Task: estimate the r2SCAN+rVV10 result for the band of the P-H stretch of PH2 bonded to Si (2 modes per cell) at the reacting site after the step PH3(g) → PH2* + H* (at the two atoms of one dimer (bare Si and bare C)) on clean Si(001)-2×1 (2.4 nm² cell) (remark: the product may have lower forms).
Answer: harmonic wavenumber (intensity-weighted mean) 2351 cm-1, anharmonic wavenumber (Morse estimate) 2258 cm-1 and harmonic wavenumber with D in place of H 1687 cm-1